Simulation summary

TiSi2C3 (P3m1)
functional: SevenNet-0 (machine-learned potential)
ΔEf: -0.26 eV per atom

W3Mo5N8 (P-3m1)
functional: PET-OMat-S (machine-learned potential)
ΔEf: -0.42 eV per atom

MnFe5Sn2Ge2 (Cm)
functional: MACE-MPA-0 (machine-learned potential)
ΔEf: -0.02 eV per atom

sodium bismuthate (NaBiO3) (R3c), starting from the R3c structure
functional: DFT-PBEsol
ΔEf: -1.15 eV per atom

tetragonal BTO
functional: MACE-MPA-0+D3(BJ) (machine-learned potential)
ΔEf: -3.32 eV per atom
expt.: formation enthalpy = -1659.8 kJ/mol (298 K)

PdPt4Ni3 (P4mm)
functional: DFT-PBEsol
ΔEf: -0.03 eV per atom

ordered Mg0.5Hg0.5Se (P3m1)
functional: PET-MAD-S 1.6 (machine-learned potential)
ΔEf: -0.85 eV per atom

ordered ScIn0.5Ga0.5S3 (R3)
functional: DFT (LDA)
ΔEf: -1.40 eV per atom

Sc2GaAl3N6 (Cm)
functional: DFT (LDA)
remark: doubtful: it includes the strain energy of another functional's geometry
ΔEf: -1.54 eV per atom

L10 NbIr
functional: SevenNet-l3i5 (machine-learned potential)
ΔEf: -0.49 eV per atom

GaAlNSb (R3m)
functional: DFT (LDA)
remark: doubtful: it includes the strain energy of another functional's geometry
ΔEf: -0.23 eV per atom

MnFe4Pt2Pd3 (Pm)
functional: DFT-PBEsol
remark: doubtful: it includes the strain energy of another functional's geometry
ΔEf: -0.09 eV per atom

LaYRh6Sn4 (P6/mmm)
functional: DFT-r2SCAN
remark: doubtful: it includes the strain energy of another functional's geometry
ΔEf: -0.69 eV per atom

BaAg2S2 (P-3m1)
functional: MACE-MPA-0 (machine-learned potential)
ΔEf: -0.88 eV per atom

SnZr2NbO8 (P-4m2)
functional: DFT-PBE
ΔEf: -2.61 eV per atom

Si3CGe2 (I-4m2)
functional: vdW-DF-cx
ΔEf: 0.29 eV per atom